Relaxed structures from a DFT study of these cases:
- interstitial H in Ta5N6 (P63/mcm)
- a neutral N vacancy in Ta5N6 (P63/mcm)
- H trapped at a vacancy of N in Ta5N6 (P63/mcm)
- a neutral Ta vacancy in Ta5N6 (P63/mcm); the lowest of the inequivalent Ta sites
- H trapped at a vacancy of Ta in Ta5N6 (P63/mcm); the lowest of the inequivalent Ta sites
- H migration by the interstitial mechanism in Ta5N6 (P63/mcm)

They can include metastable forms, forms that only their symmetry keeps from distorting, and reference structures, such as a clean host or a free molecule. Many lattices were held, and may come from another functional. Learned potentials proposed many of the starting structures, and made any amorphous part.

A supercell (1 H, 96 N and 79 Ta atoms), relaxed in r2SCAN:
176
Lattice="10.3869 0 0 -5.1935 8.9953 0 0 0 20.8756" pbc="T T T"
Ta 0.247 2.854 0.002
Ta -0.071 5.948 0.003
Ta 5.229 6.013 0.035
Ta 2.579 7.502 -0.002
Ta -2.615 7.749 0.01
H 3.994 1.012 0.428
N 6.98 0.004 1.254
N -0.872 1.547 1.253
N 4.326 1.534 1.263
N 1.697 2.973 1.313
N 6.891 2.954 1.253
N -0.803 4.485 1.262
N 4.359 4.493 1.254
N 1.691 6.046 1.259
N -3.489 6.055 1.265
N -0.91 7.456 1.261
N 4.295 7.459 1.267
N -3.422 8.964 1.334
Ta 0.851 1.437 2.595
Ta 6.056 1.442 2.604
Ta -1.748 3.045 2.605
Ta 3.405 3.022 2.566
Ta 0.9 4.511 2.626
Ta 6.103 4.474 2.6
Ta -1.774 5.949 2.609
Ta 3.43 5.943 2.61
Ta 0.835 7.536 2.613
Ta 6.02 7.513 2.634
Ta -1.693 8.981 2.632
Ta 3.511 8.991 2.608
N 4.311 1.528 3.912
N 9.497 1.526 3.95
N 1.714 2.963 3.942
N 6.908 2.954 3.943
N 4.359 4.484 3.938
N 1.774 8.988 3.949
N -0.839 4.499 3.957
N 1.705 6.04 3.958
N 6.892 6.006 3.958
N 4.289 7.446 3.96
N -0.89 7.454 3.955
N -3.433 8.977 3.961
Ta 2.601 1.504 5.2
Ta 7.787 1.497 5.213
Ta 0.006 2.983 5.2
Ta 5.173 2.983 5.191
Ta -0.016 5.99 5.214
Ta 5.19 5.98 5.225
Ta -2.603 7.487 5.213
Ta 2.591 7.493 5.22
N 0.885 1.533 6.482
N 6.075 1.533 6.476
N 3.483 2.956 6.487
N 8.68 2.953 6.479
N 0.813 4.491 6.48
N 6.006 4.489 6.483
N -1.715 6.025 6.488
N 3.476 6.027 6.482
N 6.077 7.449 6.485
N 0.883 7.452 6.483
N -1.782 8.991 6.479
N 3.415 8.994 6.484
Ta 4.349 1.452 7.826
Ta 9.543 1.452 7.825
Ta 1.752 3.036 7.824
Ta 6.944 3.037 7.822
Ta -0.919 4.492 7.827
Ta 4.274 4.492 7.827
Ta 1.751 5.949 7.828
Ta 6.946 5.949 7.828
Ta -0.846 7.534 7.828
Ta 4.349 7.534 7.826
Ta -3.515 8.992 7.824
Ta 1.677 8.992 7.827
N 0.883 1.53 9.162
N 6.076 1.531 9.162
N 3.481 2.959 9.169
N 8.676 2.956 9.169
N 0.816 4.495 9.17
N 6.011 4.495 9.172
N -1.715 6.028 9.168
N 3.481 6.03 9.167
N 0.885 7.454 9.172
N 6.081 7.455 9.172
N -1.778 8.994 9.167
N 3.414 8.994 9.172
Ta 2.588 1.502 10.438
Ta 7.781 1.509 10.437
Ta 0.012 2.99 10.439
Ta 5.195 2.988 10.438
Ta -0.013 5.998 10.441
Ta 5.189 5.998 10.439
Ta -2.591 7.5 10.441
Ta 2.599 7.494 10.437
N 1.773 0.002 11.711
N 6.969 0.002 11.705
N -0.889 1.54 11.708
N 4.303 1.538 11.71
N 1.712 2.965 11.716
N 6.905 2.966 11.712
N -0.82 4.498 11.708
N 4.373 4.498 11.706
N 1.707 6.037 11.704
N 6.9 6.037 11.707
N -0.887 7.463 11.715
N 4.306 7.46 11.71
Ta 8.705 0.004 13.049
Ta 0.84 7.542 13.05
Ta 3.511 0.003 13.054
Ta 0.841 1.46 13.055
Ta 6.034 1.46 13.051
Ta -1.755 3.045 13.052
Ta 3.437 3.044 13.053
Ta 0.915 4.499 13.052
Ta 6.109 4.5 13.051
Ta -1.756 5.957 13.055
Ta 3.437 5.957 13.051
Ta -4.352 7.543 13.051
N 1.778 0.001 14.397
N 6.967 0.005 14.391
N -0.888 1.545 14.398
N 4.307 1.542 14.397
N 1.71 2.966 14.396
N 6.904 2.966 14.393
N -0.817 4.499 14.397
N 4.375 4.501 14.395
N -3.483 6.044 14.394
N 1.707 6.037 14.392
N -0.89 7.461 14.401
N 4.308 7.468 14.393
Ta 2.597 1.502 15.674
Ta 7.789 1.507 15.662
Ta 0.014 3.003 15.68
Ta 5.195 3.002 15.668
Ta 0.002 6.001 15.664
Ta 5.199 6.006 15.653
Ta -2.597 7.511 15.69
Ta 2.597 7.505 15.656
N 3.426 0.002 16.945
N 8.604 -0.001 16.925
N 0.886 1.539 16.935
N 6.075 1.539 16.928
N 3.496 2.972 16.93
N 8.669 2.972 16.919
N 0.831 4.504 16.93
N 6.034 4.514 16.914
N -1.708 6.025 16.927
N 3.483 6.055 16.921
N -4.304 7.469 16.935
N 0.897 7.461 16.927
Ta 4.294 4.531 18.242
Ta 1.684 0.03 18.297
Ta 6.869 0.005 18.268
Ta 4.341 1.45 18.286
Ta 9.527 1.463 18.251
Ta 1.78 3.043 18.288
Ta 6.949 3.052 18.262
Ta -0.915 4.489 18.272
Ta -3.424 5.965 18.279
Ta 1.761 5.957 18.27
Ta -0.829 7.525 18.263
Ta 4.356 7.553 18.267
N 8.592 0.012 19.619
N 0.867 1.545 19.558
N 6.077 1.557 19.626
N -1.689 2.95 19.611
N 3.502 2.999 19.561
N 0.818 4.481 19.627
N 6.017 4.517 19.603
N -1.71 6.057 19.621
N 3.495 6.059 19.615
N 0.888 7.445 19.623
N -4.291 7.482 19.625
N -1.757 8.99 19.594
Ta 5.051 3.054 20.758
Ta 7.799 1.585 20.872
